Computed values

| compound | space group | theory | net magnetization [μB per atom] |
|---|---|---|---|
| Zn2Sb2Te5 | R-3m | HSEsol | 0.00 |
| VSnAs2 | P21 | r2SCAN+rVV10 | 0.00 |
| Sn2RuSe6 | P21/m | r2SCAN+rVV10 | 0.00 |
| Cu2NiWS6 | P1 | r2SCAN+rVV10 | 0.00 |
| Ta4Ge | P4/nbm | r2SCAN | 0.00 |
| rock-salt PbSe | Fm-3m | r2SCAN | 0.00 |
| Zr5TiN2 | Cmcm | r2SCAN | 0.00 |
| In6IrO12 | R-3 | r2SCAN | 0.00 |
| PaMnAl | Imma | r2SCAN | 0.64 |
| CaCuZnMnSe4 | I-4 | r2SCAN | 0.50 |
| Mg2TaN3 | Fddd | r2SCANh | 0.00 |
| Al3C2 | C2/m | r2SCAN | 0.00 |